Simulation summary

Q: What does PBEsol on r2SCAN+rVV10 geometries give for Mg/La co-doped CaTiO3 perovskite (1 Mg replacing Ti and 2 La replacing Ca per 8 f.u.) (stress-free P1 cell, most stable ordering found, pseudocubic frame with a ≤ b ≤ c) (remark: not checked against measurements)?
A: The mean Born effective charge Z*_aa of Ca is 2.45 e, the bb component of the Born effective charge tensor averaged over Ca sites is 2.62 e, the mean calcium Born dynamical charge along c is 2.48 e, the mean Born effective charge Z*_aa of La is 4.28 e, the bb component of the Born effective charge tensor averaged over La sites is 3.91 e and the mean lanthanum Born dynamical charge along c is 4.22 e.

Q: What does r2SCAN on r2SCAN+rVV10 geometries give for a Cl atom (bonded to B, and to Si of the surface; one of 3 alike) of intact adsorbed BCl3 on Si-terminated bare CoSi2(111) surface (outermost trilayer Si-Co-Si) (adsorbed at a surface density of 0.91 × 10¹⁴ per cm²) (remark: at best metastable, as a reacted form is lower)?
A: The ground-state Bader charge of Cl is -0.69 e, the q_Bader(Cl) with the core hole (hole charge included) is -0.07 e and the Bader electrons gained by the adsorbate upon core-hole creation (overestimates the charge transfer) is 0.53.

Task: estimate the scalar-relativistic r2SCAN result for the Mo–Ta pair (neutral atoms, isolated) (state: lowest found, energy reference: free atoms) (remark: not checked against measurements).
Answer: pair interaction energy at an interatomic distance of 0.35 Å 10260.9 eV, pair interaction energy at an interatomic distance of 0.4 Å 7028.2 eV, pair interaction energy at an interatomic distance of 0.45 Å 4920.5 eV, pair interaction energy at an interatomic distance of 0.5 Å 3458.9 eV, pair interaction energy at an interatomic distance of 0.6 Å 1817.8 eV and pair interaction energy at an interatomic distance of 0.7 Å 1031.3 eV

Q: What does binary-encounter-Bethe (BEB) theory on Hartree-Fock orbitals with an ωB97M-V threshold give for gaseous Hacnac (name: 4-methylamino-3-penten-2-one) (remark: not checked against measurements)?
A: The electron impact energy at maximum σ_ion is 80 eV.